Computed values

With HSE06+D3, we obtain for H6SeSBr2 (R3m) a theoretical density of 2.789 g/cc, a mean nearest-neighbour (NN) spacing of 1.608 Å, a unit-cell parameter a of 5.549 Å, a c lattice constant of 18.55 Å, a mean separation ⟨d⟩ between sulfur and its 3 closest neighbors of 1.383 Å and a mean separation ⟨d⟩ between selenium and its 3 closest neighbors of 1.513 Å.
With r2SCAN, we obtain for HfMo3S4Te2Se2 (Cm) a theoretical density of 6.237 g/cc, a mean nearest-neighbour (NN) spacing of 2.489 Å, a unit-cell parameter a of 12.23 Å, a unit-cell parameter b of 7.267 Å, a c lattice constant of 7.165 Å and a conventional-cell β of 122.6 degrees.
With PBEsol, we obtain for Ni3PdTi4 (Cm) a theoretical density of 7.265 g/cc, a mean nearest-neighbour (NN) spacing of 2.533 Å, a unit-cell parameter a of 5.391 Å, a unit-cell parameter b of 8.593 Å, a c lattice constant of 5.204 Å and a conventional-cell β of 116.0 degrees.
With PBEsol, we obtain for Ta2Mo3Fe (R-3m) a theoretical density of 12.46 g/cc, a mean nearest-neighbour (NN) spacing of 2.694 Å, a unit-cell parameter a of 5.092 Å, a c lattice constant of 12.56 Å and a mean separation ⟨d⟩ between molybdenum and its 6 closest neighbors of 2.550 Å.
Calculations on W4Ta7Mo5 (P-43m) with r2SCAN yield a theoretical density of 15.49 g/cc, a mean nearest-neighbour (NN) spacing of 2.775 Å, a unit-cell parameter a of 6.432 Å, a mean separation ⟨d⟩ between molybdenum and its 8 closest neighbors of 2.782 Å and a mean separation ⟨d⟩ between tantalum and its 8 closest neighbors of 2.788 Å.
With r2SCAN, we obtain for Ti8Pb3SiN4 (R-3m) a theoretical density of 7.710 g/cc, a mean nearest-neighbour (NN) spacing of 2.308 Å, a unit-cell parameter a of 6.365 Å, a c lattice constant of 20.05 Å, a mean separation ⟨d⟩ between lead and its 12 closest neighbors of 3.079 Å and a mean separation ⟨d⟩ between silicon and its 12 closest neighbors of 3.063 Å.
Calculations on PdPt5Cu4 (P2/m) with PBEsol yield a theoretical density of 16.21 g/cc, a mean nearest-neighbour (NN) spacing of 2.580 Å, a unit-cell parameter a of 4.682 Å, a unit-cell parameter b of 2.696 Å, a c lattice constant of 10.96 Å and a conventional-cell β of 98.33 degrees.
Calculations on NaAlSe2 (I-42d) with PBEsol yield a theoretical density of 3.340 g/cc, a mean nearest-neighbour (NN) spacing of 2.517 Å, a unit-cell parameter a of 6.642 Å, a c lattice constant of 9.372 Å and a mean separation ⟨d⟩ between sodium and its 4 closest neighbors of 2.894 Å.
Calculations on Ta10CoIr (C2/m) with r2SCAN yield a theoretical density of 16.71 g/cc, a mean nearest-neighbour (NN) spacing of 2.768 Å, a unit-cell parameter a of 9.098 Å, a unit-cell parameter b of 9.082 Å, a c lattice constant of 5.451 Å and a conventional-cell β of 114.6 degrees.
With r²SCAN+D3(BJ), we obtain for Zr2Ti2Te3Se4S (Pm) a theoretical density of 5.478 g/cc, a mean nearest-neighbour (NN) spacing of 2.612 Å, a unit-cell parameter a of 6.460 Å, a unit-cell parameter b of 3.714 Å, a c lattice constant of 12.75 Å and a conventional-cell β of 90.24 degrees.
With r2SCAN, we obtain for Pt4CoNiCu8 (P2/m) a theoretical density of 13.02 g/cc, a mean nearest-neighbour (NN) spacing of 2.541 Å, a unit-cell parameter a of 4.592 Å, a unit-cell parameter b of 2.663 Å, a c lattice constant of 14.75 Å and a conventional-cell β of 96.17 degrees.
With r2SCAN, we obtain for AlIn3O4 (Amm2) a theoretical density of 5.382 g/cc, a mean nearest-neighbour (NN) spacing of 2.010 Å, a unit-cell parameter a of 5.370 Å, a unit-cell parameter b of 5.361 Å, a c lattice constant of 9.332 Å and a mean separation ⟨d⟩ between indium and its 4 closest neighbors of 2.214 Å.